Formula, Space group, Theory, Net magnetic moment [μB/atom]
TiO(SO4), Pnma, HSE, 0.00
Y2Si4N7, Cm, r²SCAN, 0.00
LiHf2ZrOs2Ir3Al2Si, Imm2, r²SCAN, 0.00
triclinic Ag₈Ga₇MoTe₄S₁₂, P1, r²SCAN, 0.00
AgCdAuSnS4, I-4, r2SCAN+rVV10, 0.00
trigonal Cs₂B₃ON₃, P321, r²SCAN, 0.00
Ni5B3, I4/mcm, r²SCAN, 0.00
orthorhombic MnIn₄ON₄, Cmc2₁, r2SCAN+rVV10, 0.00
tetragonal V₂W₁₀N₁₃, I4/mmm, r²SCAN, 0.00
tetragonal Sr₁₁As₆O₂, P4̄m2, r²SCAN, 0.00
NiPt6Zn2, C2/m, r²SCAN, 0.00
AlB2-type CrB₂, -, GGA-PBEsol, 0.00
orthorhombic Mo₂NiPt₃, Pmmm, r²SCAN, 0.00
tetragonal TlF, P4/nmm, r2SCAN+rVV10, 0.00
cubic HgRh₂Se₄, Fd3̄m, r2SCAN+rVV10, 0.00
monoclinic BiVO₃, P2₁/c, r2SCAN+U, 0.00